{"formula": "Y3PTe2", "case": "(10-10) film, thickness: approx. 11 Å, indexing: ordered cell", "xc": "HISS", "work function φ [eV]": 3.5}
{"formula": "Ru2V5", "sg": "C2/m, #12", "case": "(100) surface, thickness t = 9.3 Å", "xc": "r2SCAN+SOC", "work function φ [eV]": 4.0}
{"formula": "AlAg", "sg": "C2/m, #12", "case": "(100) surface, thickness t = 4.1 Å", "xc": "r2SCAN+D3(BJ)+SOC", "work function φ [eV]": 4.3}
{"formula": "ScAsTe", "sg": "P4/nmm, #129", "case": "(100) surface, thickness t = 7.8 Å", "xc": "HSE12s+SOC", "remark": "doubtful: this k-mesh is coarse for a metal", "work function φ [eV]": 5.0}
{"formula": "PtRu", "sg": "P4/nmm, #129", "case": "(110) surface, thickness t = 5.7 Å", "xc": "r2SCAN+D3(BJ)-ATM", "work function φ [eV]": 5.2}
{"formula": "Ga2Mg6N", "sg": "Fm-3m, #225", "case": "(111) surface, thickness t = 5.0 Å", "xc": "PBEsol", "work function φ [eV]": 4.0}
{"formula": "Cu3Ag2", "sg": "P4/mmm, #123", "case": "(100) surface, thickness t = 4.2 Å", "xc": "PBEsol", "work function φ [eV]": 4.3}
{"formula": "ScNbCo2", "sg": "P4/mmm", "case": "(110) surface, 8.6 Å film", "xc": "PBEsol", "work function φ [eV]": 3.9}